Crystal, Symmetry, Functional, Remark, Magnetic moment per atom [μB/atom]
cubic Zr4MoZn3, Im-3m, r2SCAN, -, 0.00
rhombohedral La2AgAl3, R-3m, r2SCAN, -, 0.00
monoclinic Ag40PbSi7O32, Cm, r2SCANh, -, 0.00
La2ZnRhO6, P21/c, r2SCAN, the magnetic order is undecided, 0.10
tetragonal Cr2Rh3, I4/mmm, r2SCAN+rVV10, -, 0.00
tetragonal Ba8Sr23ZrO32, P4/mmm, PBE0, -, 0.00
Y3Ir2In3, P-62m, r2SCAN, -, 0.00
cubic Ag3Ge5P6, I-43m, r2SCAN+rVV10, -, 0.00
tetragonal Ac2InTe, P4/mmm, r2SCAN, -, 0.00
monoclinic Nb3Mo7, C2/m, r2SCAN+rVV10, -, 0.00
triclinic Ga15Sn8TaO32, P1, r2SCAN, -, 0.00
CeIrSiN, P4/nmm, r2SCAN, -, 0.00
monoclinic Gd2HfB4, C2/m, r2SCAN, -, 0.00
Ca3SiO, Pnma, HSE06, -, 0.00
cubic Mg4PdGa, F-43m, r2SCAN, -, 0.00
tetragonal Mg15CdZn16S32, I-4m2, r2SCANh, -, 0.00
trigonal CrNi15Si24, P3m1, r2SCAN, -, 0.00
Ta16AgC8As7, P-6m2, r2SCAN, -, 0.00
chalcopyrite CuInTe2, -, HSE06+D3, -, 0.00
cubic Li3Pb, Fm-3m, r2SCAN, -, 0.00
CdBe15Te8S8, C2, r2SCANh, -, 0.00
rhombohedral MgSn3Br8, R-3m, r2SCAN+rVV10, -, 0.00
orthorhombic Ta6Mo5Os, Immm, r2SCAN+rVV10, -, 0.00
orthorhombic InAl2P3, Imm2, r2SCAN, -, 0.00
hexagonal Fe3Ni13, P-6m2, r2SCAN, -, 1.15
TaNi15Sb4, P4/mmm, r2SCAN, the magnetic order is undecided, 0.12
triclinic Cu2InAlSeS3, P1, HSE06, -, 0.00
tetragonal Co11ZnGa24, I4/mmm, r2SCAN, -, 0.00
Nb6FeRh, Pm-3, r2SCAN, -, 0.00
monoclinic P4S5, P2_1, r2SCAN, -, 0.00
PaC, Fm-3m, r2SCAN, -, 0.00
tetragonal CoNb2O6, P4_2/mnm, HSE06, -, 0.00